Calculated properties

At the HSE06 on r²SCAN geometries level, a Zn atom (bonded to 4 O; 2.53 Å from the defect) at interstitial H (charge -1; as H on metal; nearest metals Zn at 1.5 Å, In at 2.2 Å, Zn at 2.5 Å, In at 2.6 Å and Zn at 2.8 Å) in amorphous In-Zn oxide (In:Zn = 1:2) (remark: such values missed their lab check; a learned potential made the glass; usually not the lowest form at this charge; includes a lasting rearrangement of the glass) shows a C_Q(⁶⁷Zn) of 15.4 MHz.
At the HSE06 on r²SCAN geometries level, a Zn atom (bonded to 4 O; to 5 O without the defect; 3.23 Å from the defect) at an O vacancy holding one H (charge -1; as H on metal; the missing O was bonded to 3 Ga; nearest metals Ga at 1.8 Å, Ga at 2.0 Å, Ga at 2.3 Å, In at 2.8 Å and Ga at 2.9 Å) in amorphous 1:4:1 indium-gallium-zinc oxide (remark: such values missed their lab check; a learned potential made the glass; metals trap two of the electrons, and in HSE06 such forms are almost never as stable as charge +1; includes a lasting rearrangement of the glass) shows a C_Q(⁶⁷Zn) of 18.2 MHz.
According to r²SCAN, a Zn atom (bonded to 4 O; 3.80 Å from the defect) at an O vacancy holding one H (charge +1; as H on metal; the missing O was bonded to 1 In and 2 Zn; nearest metals Zn at 1.9 Å, In at 2.1 Å, Zn at 2.4 Å, Zn at 3.0 Å and Zn at 3.0 Å) in amorphous In-Ga-Zn oxide (In:Ga:Zn = 1:3:6) (remark: such values missed their lab check; a learned potential made the glass) has a C_Q(⁶⁷Zn) of 14.7 MHz and a quadrupolar asymmetry of 0.88.
At the HSE06 on r²SCAN geometries level, a Zn atom (bonded to 4 O; to 5 O without the defect; 2.72 Å from the defect) at an O vacancy (charge +2; the missing O was bonded to 4 Zn; nearest metals Zn at 1.9 Å, Zn at 2.4 Å, Zn at 2.7 Å, Zn at 2.8 Å and Ga at 3.1 Å) in amorphous GaZnO_x (Ga/Zn = 1/5) (remark: such values missed their lab check; a learned potential made the glass; includes a lasting rearrangement of the glass) shows a C_Q(⁶⁷Zn) of 20.2 MHz.
At the LAK on r²SCAN geometries level, a Zn atom (bonded to 4 O; to 5 O without the defect; 2.61 Å from the defect) at an O vacancy holding one H (charge +1; as H on metal; the missing O was bonded to 1 In, 1 Ga and 2 Zn; nearest metals Ga at 1.9 Å, Zn at 2.0 Å, In at 2.3 Å, Zn at 2.6 Å and Ga at 3.5 Å) in InGaZnO4 in a low-density amorphous state at 5.53 g/cm³ (remark: such values missed their lab check; a learned potential made the glass) shows a C_Q(⁶⁷Zn) of -8.7 MHz.
According to HSE06 on r²SCAN geometries, a Zn atom (bonded to 4 O; 3.96 Å from the defect) at an O vacancy holding two H (charge +2; as one H on metal and a hydroxyl; the missing O was bonded to 1 In and 3 Zn; nearest metals Zn at 1.9 Å, Zn at 2.2 Å, In at 2.3 Å, Zn at 2.8 Å and Zn at 3.1 Å) in amorphous InZnO_x (In/Zn = 1/5) (remark: such values missed their lab check; a learned potential made the glass) has a C_Q(⁶⁷Zn) of 23.7 MHz.
At the r²SCAN with semicore states level, a Zn atom (bonded to 4 O at 1.86 to 2.00 Å) in amorphous 2:1:1 indium-gallium-zinc oxide (defect-free quenched configuration #4) (remark: such values missed their lab check; a learned potential made the glass) shows a C_Q(⁶⁷Zn) of -23.4 MHz.
At the HSE06 on r²SCAN geometries level, a Zn atom (bonded to 3 O; to 4 O without the defect; 2.64 Å from the defect) at an O vacancy (charge 0; the missing O was bonded to 2 Ga and 2 Zn; nearest metals Zn at 1.7 Å, Ga at 1.8 Å, Ga at 1.8 Å, Zn at 2.6 Å and Zn at 3.1 Å) in amorphous GaZnO_x (Ga/Zn = 1/1) (remark: such values missed their lab check; a learned potential made the glass) shows a C_Q(⁶⁷Zn) of 53.5 MHz.